First-principles data

| formula | symmetry | system | theory | remark | result | measured |
|---|---|---|---|---|---|---|
| C2NbY | R-3m, rhombohedral | - | MACE-MPA-0 (machine-learned potential) | - | shear modulus (Hill average) 120.9 GPa; Young's modulus (Hill average) 303.4 GPa; elastic constant C11 371.7 GPa; elastic constant C12 120.5 GPa; elastic constant C13 130.8 GPa; elastic constant C33 346.1 GPa | - |
| CdMgS8Zn6 | P-42m, tetragonal | - | DFT-PBE | - | lowest optical phonon at the zone centre (negative if imaginary) 65.60 cm⁻¹; mean electronic relative permittivity 5.684; long-wavelength refractive index (mean over directions) 2.384 | - |
| MgZn3SSe3 | Pm | -2% biaxial strain in the (001) plane | MACE-MPA-0 (machine-learned potential) | - | energy relative to the unstrained cell 3.984 meV/atom; mean in-plane stress, positive in tension -1.366 GPa | - |
| zinc metasilicate (ZnSiO3) | Ibam, orthorhombic | input symmetry Ibam, SG 72 | DFT-PBE | - | bulk modulus 124 GPa | ZnSiO3 (ilmenite): bulk modulus = 216 GPa (K' assumed 4, static compression XRD) |
| CSi3 | P3m1, trigonal | shear strain of +1.8% between the [0001] and [1-100] directions | DFT-PBE | - | density of states within about 0.2 eV of the Fermi level 0.246 states/eV per atom; mean Fermi velocity 5.578 10⁵ m/s | - |
| sodium hexafluorochromate(III) (Na3CrF6) | P21/c, monoclinic | - | DFT (r2SCAN) | - | largest spin moment on one atom 2.870 μB | - |
| barium vanadium sulfide (BaVS3) | P63/mmc, hexagonal | - | DFT-PBEsol | - | lattice constant a 6.584 Å; lattice constant c 5.571 Å; density 4.516 g/cm³; mean distance to the nearest neighbour 2.539 Å | a = 6.72, c = 5.61 Å (hexagonal, 298 K), density = 4.28 g/cm³ (hexagonal, X-ray diffraction) |
| Bi2GaIn | P3m1, trigonal | - | SCAN | - | density of states within about 0.2 eV of the Fermi level 0.108 states/eV per atom | - |
| cubic perovskite SrCrO3 | Pm-3m | - | r2SCAN+rVV10 | - | calculated band gap 0.00 eV | - |
| BaPbHf2O6 | Pmm2 | - | DFT (LDA) | - | formation energy -3.44 eV/atom | - |
| MgNiTi4O8 | F-43m | - | PET-OMat-S (machine-learned potential) | - | bulk modulus 153 GPa | - |
| Na3GdAu2In6 | P63/mmc | - | PBE+U | - | magnetic moment 0.64 μB/atom | - |
| Cd3Se2Te | P3m1 | +2% biaxial strain in the (0001) plane | MACE-MPA-0+D3(BJ) (machine-learned potential) | without LO-TO splitting | highest zone-center phonon 180 cm-1 | - |
| Al8NbTa3 | P3m1, trigonal | - | LAK | - | calculated band gap 0.00 eV | - |
| Hg2Be2S3Se | P3m1 | - | SevenNet-l3i5 (machine-learned potential) | - | formation energy -0.42 eV/atom | - |
| MoSTe | - | free-standing 2D crystal | DFT-PBEsol | doubtful | ionization potential 4.53 eV | - |
| CdMoO6Te | - | free-standing 2D crystal, uniaxial strain of -1.5% in the sheet plane, transverse to the shortest primitive vector | DFT-PBEsol | - | electron affinity 4.85 eV | - |
| AuSn | P63/mmc, hexagonal | - | WC | doubtful | mean Fermi velocity 7.893 10⁵ m/s | - |
| Ir2NiSi4Ta | Pm, monoclinic | - | PET-OMat-S (machine-learned potential) | - | volume 14.2 Å³/atom | - |
| Te3O4 | Pmmm | at 8 GPa | PBE+D3(BJ) | - | longest distance from Te to its first shell of neighbours 2.573 Å; change in volume -12.38 % | - |
| CoNiBr4 | - | sheet | DFT (r2SCAN) | - | largest spin moment on one atom 2.588 μB | - |
| C14 Laves phase Fe2Nb | P63/mmc, hexagonal | FM ordering | DFT-PBE | - | lattice constant a 4.800 Å; lattice constant c 7.847 Å; density 8.680 g/cm³; mean distance to the nearest neighbour 2.529 Å | Fe2Nb (hexagonal, P63/mmc): a = 4.834, c = 7.88 Å |
| CGe2Si2Sn | Imm2, orthorhombic | - | rSCAN | - | density of states within about 0.2 eV of the Fermi level 0.214 states/eV per atom | - |
| SrSe | Fm-3m | on the lattice of CaSe | DFT-PBEsol | - | mean distance to the nearest neighbour 2.938 Å; mean distance from the Sr site to its 6 nearest neighbours 2.938 Å | - |